Simulation summary

With HSE06, we obtain for the gallium-titanium pair (Ga_Zr–Ti_Zr) in monoclinic zirconium(IV) oxide (charge 0, spin 1/2, about C1 symmetry, nucleus: Ti with 7 O at 1.85 to 2.48 Å, part of the defect, 1.96 Å from the atom with the most spin) (remark: a lower, rearranged state exists) an integrated spin magnetization in the atom's Voronoi volume of -0.035 electrons, a net s-electron spin within the atom's projector augmented-wave sphere of -0.002 electrons, a net p-electron spin within the atom's projector augmented-wave sphere of -0.003 electrons and a d-orbital spin population in the atom's PAW sphere of -0.036 electrons.

With PBEsol on HSE06 geometries, we obtain for the nitrogen-tin pair (N_O–Sn_Hf) in monoclinic hafnium(IV) oxide (charge +2, spin 1/2, on the O site with 3 Hf at a mean 2.08 Å, about C1 symmetry, nucleus: Sn with 6 O at 2.01 to 2.21 Å, part of the defect, 3.15 Å from the atom with the most spin) an integrated spin magnetization in the atom's Voronoi volume of 0.000 electrons.

Calculations on the lanthanum-tungsten pair (La_Zr–W_Hf) in HfZrO₄ (hafnium zirconate) (Pc, no. 7) (polar orthorhombic phase, Hf and Zr in alternate (001) planes, charge -2, spin 3/2, about C1 symmetry, nucleus: Zr with 7 O at 2.05 to 2.25 Å, 3.38 Å from the atom with the most spin) with HSE06 yield an integrated spin magnetization in the atom's Voronoi volume of 0.008 electrons, a net s-electron spin within the atom's projector augmented-wave sphere of 0.003 electrons and a d-orbital spin population in the atom's PAW sphere of 0.006 electrons.

With r²SCAN on HSE06 geometries, we obtain for silicon-site magnesium (Mg_Si) in 3C-carborundum (3C polytype, charge -1, spin 1/2, about C3v symmetry, nucleus: C with 3 Si at 1.86 Å and 1 Mg at 2.20 Å, with the most spin) an integrated spin magnetization in the atom's Voronoi volume of 0.524 electrons.

Calculations on the gallium-manganese pair (Ga_Si–Mnᵢ) in Si (elemental silicon) (charge +1, spin 5/2, about C3v symmetry, nucleus: Ga with 4 Si at 2.33 to 2.49 Å and 1 Mn at 2.47 Å, part of the defect, 2.47 Å from the atom with the most spin) with DD-PBE0 on HSE06 geometries yield an integrated spin magnetization in the atom's Voronoi volume of 0.073 electrons.

Calculations on the hafnium-sulfur pair (Hf_Si–S_O) in quartz (silicon(IV) oxide) (P3₂21, no. 154) (charge -1, spin 1/2, about C1 symmetry, nucleus: Hf with 3 O at 1.94 to 1.97 Å and 1 S at 2.42 Å, part of the defect and with the most spin) with r²SCAN on HSE06 geometries (remark: this charge is never the stable one) yield an integrated spin magnetization in the atom's Voronoi volume of 0.405 electrons.

Calculations on Ag on Si's site in zinc-blende SiGe (F-43m) (an ordered alloy, charge -2, spin 1/2, about C1 symmetry, nucleus: Ge with 3 Si at 2.36 to 2.40 Å and 1 Ag at 2.46 Å, 3.93 Å from the atom with the most spin) with PBEsol on HSE06 geometries yield an integrated spin magnetization in the atom's Voronoi volume of 0.082 electrons.

With r²SCAN on HSE06 geometries, we obtain for Mg on In's site next to a vacancy of P in zinc-blende InP (F-43m) (charge +1, spin 1/2, about C3v symmetry, nucleus: P with 4 In at 2.52 to 2.59 Å, 2.52 Å from the atom with the most spin, mean of 6 alike) (remark: this charge is never the stable one) an integrated spin magnetization in the atom's Voronoi volume of 0.019 electrons.

With HSE06, we obtain for gallium-site rhenium (Re_Ga) in monoclinic InGaZnO₄ (indium gallium zinc oxide) (P2/m, no. 10) (Ga and Zn ordered in rows, charge +2, spin 1, about Cs symmetry, nucleus: Re with 5 O at 1.81 to 2.10 Å, part of the defect and with the most spin) an integrated spin magnetization in the atom's Voronoi volume of 1.434 electrons, a net s-electron spin within the atom's projector augmented-wave sphere of 0.014 electrons, a net p-electron spin within the atom's projector augmented-wave sphere of 0.006 electrons and a d-orbital spin population in the atom's PAW sphere of 1.476 electrons.

With HSE06, we obtain for F on O's site next to Hf on Y's site in cubic Y2O3 (Ia-3) (charge -1, spin 1/2, on the Y site with 6 O at a mean 2.28 Å, about C1 symmetry, nucleus: F with 3 Y at 2.26 to 2.38 Å, part of the defect, 2.32 Å from the atom with the most spin) an integrated spin magnetization in the atom's Voronoi volume of 0.004 electrons and a net p-electron spin within the atom's projector augmented-wave sphere of 0.001 electrons.

With r²SCAN on HSE06 geometries, we obtain for the lanthanum-copper pair (La_Al–Cuᵢ) in sapphire (aluminum(III) oxide) (charge +3, spin 1, about C1 symmetry, nucleus: O with 4 Al at 1.90 to 2.13 Å and 1 Cu at 1.92 Å, 1.92 Å from the atom with the most spin) an integrated spin magnetization in the atom's Voronoi volume of 0.163 electrons.

With r²SCAN on HSE06 geometries, we obtain for the magnesium-silicon pair (Mg_C–Si_C) in cubic diamond (carbon) (charge -1, spin 1/2, about Cs symmetry, nucleus: C with 4 C at 1.55 to 1.58 Å, 2.56 Å from the atom with the most spin, mean of 2 alike) an integrated spin magnetization in the atom's Voronoi volume of 0.013 electrons.

With DD-PBE0 on HSE06 geometries, we obtain for boron-site manganese (Mn_B) in cubic boron nitride (charge -1, spin 5/2, about Td symmetry, nucleus: Mn with 4 N at 1.86 Å, part of the defect and with the most spin) an integrated spin magnetization in the atom's Voronoi volume of 4.183 electrons.

With PBEsol on HSE06 geometries, we obtain for lanthanum-site iron (Fe_La) in hexagonal lanthanum sesquioxide (P3̄m1, no. 164) (charge +2, spin 7/2, about Cs symmetry, nucleus: Fe with 4 O at 1.91 Å, part of the defect and with the most spin) (remark: not a gapped ground state in this method) an integrated spin magnetization in the atom's Voronoi volume of 3.926 electrons.

With PBEsol on HSE06 geometries, we obtain for the magnesium-yttrium pair (Mg_Al–Y_Al) in AlN (aluminium nitride) (charge 0, spin 1/2, about Cs symmetry, nucleus: Al with 4 N at 1.87 to 1.90 Å, 4.52 Å from the atom with the most spin, mean of 2 alike) an integrated spin magnetization in the atom's Voronoi volume of 0.004 electrons.

Calculations on tin-site osmium (Os_Sn) in rutile tin(IV) oxide (P4₂/mnm, no. 136) (charge +1, spin 3/2, about D2h symmetry, nucleus: Sn with 6 O at 2.05 to 2.13 Å, 3.74 Å from the atom with the most spin, mean of 4 alike) with DD-PBE0 on HSE06 geometries yield an integrated spin magnetization in the atom's Voronoi volume of 0.003 electrons.

With r²SCAN on HSE06 geometries, we obtain for hafnium-site antimony (Sb_Hf) in zircon-type hafnium(IV) silicate (charge 0, spin 1/2, about D2d symmetry, nucleus: O with 1 Si at 1.63 Å, 1 Sb at 2.15 Å and 1 Hf at 2.23 Å, 2.15 Å from the atom with the most spin, mean of 4 alike) (remark: this charge is never the stable one) an integrated spin magnetization in the atom's Voronoi volume of 0.085 electrons.

With HSE06, we obtain for Bi on Ge's site next to a vacancy of Ge in diamond-cubic Ge (Fd-3m) (at the measured lattice, charge 0, spin 1/2, about Cs symmetry, nucleus: Ge with 4 Ge at 2.44 to 2.46 Å, 4.18 Å from the atom with the most spin, mean of 2 alike) (remark: probably depends on the cell's size; sensitive to the k-mesh) an integrated spin magnetization in the atom's Voronoi volume of 0.020 electrons, a net s-electron spin within the atom's projector augmented-wave sphere of 0.001 electrons and a net p-electron spin within the atom's projector augmented-wave sphere of 0.011 electrons.

Calculations on the silicon-vacancy pair (Si_Ga–Va_As) in GaAs (gallium monoarsenide) (charge +1, spin 1/2, about Cs symmetry, nucleus: Si with 3 As at 2.39 Å, part of the defect and with the most spin) with HSE06 (remark: this charge is never the stable one) yield an integrated spin magnetization in the atom's Voronoi volume of 0.434 electrons, a net s-electron spin within the atom's projector augmented-wave sphere of 0.061 electrons, a net p-electron spin within the atom's projector augmented-wave sphere of 0.132 electrons and a d-orbital spin population in the atom's PAW sphere of -0.001 electrons.

Calculations on the sulfur-vacancy pair (S_P–Va_Ga) in GaP (gallium monophosphide) (charge 0, spin 1, about C3v symmetry, nucleus: P with 3 Ga at 2.34 to 2.36 Å, with the most spin, mean of 3 alike) with HSE06 yield an integrated spin magnetization in the atom's Voronoi volume of 0.463 electrons, a net s-electron spin within the atom's projector augmented-wave sphere of 0.027 electrons, a net p-electron spin within the atom's projector augmented-wave sphere of 0.247 electrons and a d-orbital spin population in the atom's PAW sphere of -0.001 electrons.